Simulation summary

Sc3Ni2Al4 [#174] was studied in DFT-r2SCAN, where its formation energy per atom equals -0.63 eV/atom.
MnUO4 [#74] was studied in r2SCAN+U, where its formation energy per atom equals -2.99 eV/atom.
LiMnSnS4 [#74] was studied in DFT-PBE, where its formation energy per atom equals -0.69 eV/atom.
C2NS2Cl3 [P21/m] was studied in r2SCAN+rVV10, where its formation energy per atom equals 0.00 eV/atom.
Within DFT-r2SCAN, ScCoSn [Cm] is found to have a formation energy per atom of -0.25 eV/atom.
Within DFT-r2SCAN, Fe2GeN3 [Imm2] is found to have a formation energy per atom of -0.11 eV/atom.
Within DFT-r2SCAN, CsLiCo4As4 [P4/mmm] is found to have a formation energy per atom of -0.32 eV/atom.
Y6CoInSi [#71] was studied in DFT-r2SCAN, where its formation energy per atom equals -0.43 eV/atom.
Mn4NBr5 [#88] was studied in r2SCAN+U+rVV10, where its formation energy per atom equals -0.95 eV/atom.
Within r2SCAN+U, LiMn15O32 [#69] is found to have a formation energy per atom of -1.73 eV/atom.
Cs2CoMn2Se4 [#21] was studied in DFT-PBE, where its formation energy per atom equals -0.71 eV/atom.
SrMn2O4 [#11] was studied in DFT-r2SCAN, where its formation energy per atom equals -2.43 eV/atom.
Within r2SCAN+U, FeCrO2 [R-3m] is found to have a formation energy per atom of -1.68 eV/atom.
Within r2SCAN+U, Rb2MnCl4 [#139] is found to have a formation energy per atom of -2.02 eV/atom.
Within DFT-PBE, BaLaMnH6 [P4/nmm] is found to have a formation energy per atom of -0.47 eV/atom.
Within r2SCANh, Li5ReO6 [C2/m] is found to have a formation energy per atom of -2.13 eV/atom.